{"compound": "a-As5Se72Sn14Te9", "method": "r2SCAN+rVV10", "remark": "a learned potential made the glass; this method failed its lab check; its conductivities tend to be low", "Allen–Feldman κ at 100 K [W/(m K)]": 0.124, "Allen–Feldman κ at 150 K [W/(m K)]": 0.130, "Allen–Feldman κ at 200 K [W/(m K)]": 0.132, "Allen–Feldman κ at 250 K [W/(m K)]": 0.133, "Allen–Feldman κ at 400 K [W/(m K)]": 0.135, "Allen–Feldman κ at 500 K [W/(m K)]": 0.135}
{"compound": "a-Sb27Se65Sn8", "method": "r2SCAN+rVV10", "remark": "a learned potential made the glass; this method failed its lab check; its conductivities tend to be low", "Allen–Feldman κ at 100 K [W/(m K)]": 0.154, "Allen–Feldman κ at 150 K [W/(m K)]": 0.165, "Allen–Feldman κ at 200 K [W/(m K)]": 0.169, "Allen–Feldman κ at 250 K [W/(m K)]": 0.171, "Allen–Feldman κ at 400 K [W/(m K)]": 0.174, "Allen–Feldman κ at 500 K [W/(m K)]": 0.174}
{"compound": "a-C0.55H0.45 (2.090 g/cm3)", "method": "r2SCAN+rVV10", "remark": "a learned potential made the glass; the glass is under strong stress; this method failed its lab check; its conductivities tend to be low", "Allen–Feldman κ at 600 K [W/(m K)]": 1.84}
{"compound": "amorphous Na2O-doped SiO2 (14.3 mol% Na2O)", "method": "r2SCAN+rVV10", "remark": "a learned potential made the glass; this method failed its lab check; its conductivities tend to be low", "Allen–Feldman κ at 600 K [W/(m K)]": 1.06}
{"compound": "a-Ge29Sb38Se33", "method": "r2SCAN+rVV10", "remark": "a learned potential made the glass; this method failed its lab check; its conductivities tend to be low", "Allen–Feldman κ at 600 K [W/(m K)]": 0.167}
{"compound": "a-Ta0.8Hf0.2O2.4", "method": "r2SCAN+rVV10", "remark": "a learned potential made the glass; this method failed its lab check; its conductivities tend to be low", "Allen–Feldman κ at 100 K [W/(m K)]": 0.354, "Allen–Feldman κ at 150 K [W/(m K)]": 0.473, "Allen–Feldman κ at 200 K [W/(m K)]": 0.560, "Allen–Feldman κ at 250 K [W/(m K)]": 0.624, "Allen–Feldman κ at 400 K [W/(m K)]": 0.734, "Allen–Feldman κ at 500 K [W/(m K)]": 0.771}
{"compound": "a-Ge25S34Se33Si8", "method": "r2SCAN+rVV10", "remark": "a learned potential made the glass; this method failed its lab check; its conductivities tend to be low", "Allen–Feldman κ at 600 K [W/(m K)]": 0.176}
{"compound": "a-Hf0.53Al0.47OxNy (N/(N+O) = 0.2)", "method": "r2SCAN+rVV10", "remark": "a learned potential made the glass; this method failed its lab check; its conductivities tend to be low", "Allen–Feldman κ at 100 K [W/(m K)]": 0.363, "Allen–Feldman κ at 150 K [W/(m K)]": 0.530, "Allen–Feldman κ at 200 K [W/(m K)]": 0.666, "Allen–Feldman κ at 250 K [W/(m K)]": 0.770, "Allen–Feldman κ at 400 K [W/(m K)]": 0.948, "Allen–Feldman κ at 500 K [W/(m K)]": 1.01}
{"compound": "a-HfO2-TiO2-La2O3 (25.6 mol% TiO2 and 11.1 mol% La2O3, balance HfO2)", "method": "r2SCAN+rVV10", "remark": "a learned potential made the glass; this method failed its lab check; its conductivities tend to be low", "Allen–Feldman κ at 100 K [W/(m K)]": 0.393, "Allen–Feldman κ at 150 K [W/(m K)]": 0.547, "Allen–Feldman κ at 200 K [W/(m K)]": 0.662, "Allen–Feldman κ at 250 K [W/(m K)]": 0.746, "Allen–Feldman κ at 400 K [W/(m K)]": 0.881, "Allen–Feldman κ at 500 K [W/(m K)]": 0.922}
{"compound": "a-Si0.75Zr0.25OxNy (N/(N+O) = 0.62)", "method": "r2SCAN+rVV10", "remark": "a learned potential made the glass; this method failed its lab check; its conductivities tend to be low", "Allen–Feldman κ at 600 K [W/(m K)]": 1.21}
{"compound": "amorphous Ge38Si27Te35", "method": "r2SCAN+rVV10", "remark": "a learned potential made the glass; this method failed its lab check; its conductivities tend to be low", "Allen–Feldman κ at 600 K [W/(m K)]": 0.178}
{"compound": "a-Sb41Se28Te31", "method": "r2SCAN+rVV10", "remark": "a learned potential made the glass; this method failed its lab check; its conductivities tend to be low", "Allen–Feldman κ at 100 K [W/(m K)]": 0.163, "Allen–Feldman κ at 150 K [W/(m K)]": 0.171, "Allen–Feldman κ at 200 K [W/(m K)]": 0.174, "Allen–Feldman κ at 250 K [W/(m K)]": 0.176, "Allen–Feldman κ at 400 K [W/(m K)]": 0.178, "Allen–Feldman κ at 500 K [W/(m K)]": 0.178}